Compound	Symmetry	Functional	Remark	Mixing energy relative to TaNb₂N₃ and VNb₂N₃ in the P6̄2m structure [meV per atom]
hexagonal N₆Nb₄TaV	P6̄2m, no. 189	SCAN	doubtful: it includes the strain energy of another functional's geometry	-1.823